C$_6$H$_{12}$ClCuNO$_5$ (No. 9)
functional: r2SCAN+rVV10
mean Bader charge (N): -1.10 e
mean Bader charge (H): 0.24 e
mean Bader charge (Cu): 1.13 e
mean Bader charge (C): 0.63 e
mean Bader charge (O): -1.21 e
mean Bader charge (Cl): -0.64 e

Cm(HF)(BF$_4$)$_2$F (No. 11)
functional: DFT-r2SCAN
mean Bader charge (Cm): 2.44 e
mean Bader charge (B): 2.53 e
mean Bader charge (H): 0.77 e
mean Bader charge (F): -0.83 e

BaYCuTe$_3$ (No. 11)
functional: r2SCAN+rVV10
mean Bader charge (Ba): 1.40 e
mean Bader charge (Y): 1.86 e
mean Bader charge (Cu): 0.18 e
mean Bader charge (Te): -1.15 e

C$_{10}$H$_4$Br$_2$N$_4$S$_4$ (No. 14)
functional: r2SCAN+rVV10
mean Bader charge (C): 0.16 e
mean Bader charge (H): 0.10 e
mean Bader charge (N): -1.51 e
mean Bader charge (S): 1.02 e
mean Bader charge (Br): -0.02 e